Simulation summary

trigonal Mg₂CdO₃ (space group P3̄m1), +0.8% isotropic strain within the (101̄0) plane / PET-MAD-S 1.6 (machine-learned potential) / mean κ_lat (T = 300 K) 8.447 W/mK / phonon thermal conductivity perpendicular to the c-axis at 300 K 9.329 W/mK / κ_ph ∥ c at 300 K 6.684 W/mK / average κ_L at 300 K (isotopically pure) 8.670 W/mK
tetragonal Mg₆ZnO₇ (space group I4/mmm), (110) plane strained biaxially by +2.4%, remaining dimensions unchanged / PET-OMAD-S (machine-learned potential) / strain-induced change in total energy 11.79 meV per atom / mean in-plane normal stress in the tension-positive convention 7.660 GPa
monoclinic ordered K₀.₅Rb₀.₅TlO (space group Cm), -2.4% isotropic strain within the (010) plane / PET-OMat-S+D3(BJ) (machine-learned potential) / average volume per atom 23.7 Å^3/atom
trigonal TiVI₆ (space group P3̄1m) / PBEsol+SOC (remark: not the ground state) / average DOS within approximately ±0.2 eV of the Fermi level 0.640 states/eV per atom / largest single-site spin moment (m_max) 2.187 μB / max. abs. orbital moment on a single atom 0.025 μB